monoclinic NaInAs₂O₇ (C2) by DFT-r2SCAN => average distance from the In site to its 6 nearest neighbors 2.151 angstrom
monoclinic InScGe₂O₇ (C2) by DFT-HSE06 => average distance from the In site to its 6 nearest neighbors 2.190 angstrom
monoclinic BiIn₃Se₆ (Pm) by r2SCAN+D3(BJ) => average distance from the In site to its 6 nearest neighbors 2.846 angstrom
InAlTe3 (P21/m) by DFT-r2SCAN => average distance from the In site to its 6 nearest neighbors 3.071 angstrom